{"formula": "CsH2PO4", "sg": "P21/m, no. 11", "case": "neutral Cs monovacancy, calculated in a cell of 32 atoms", "xc": "DFT-PBEsol", "net spin magnetization integrated over the cell [μ_B]": 1, "maximum local spin moment [μ_B]": 0.137}
{"formula": "pyrite FeS2", "sg": "Pa-3", "case": "neutral Fe vacancy, 24-atom cell", "xc": "DFT-r2SCAN", "net spin magnetization integrated over the cell [μ_B]": 2, "maximum local spin moment [μ_B]": 0.355}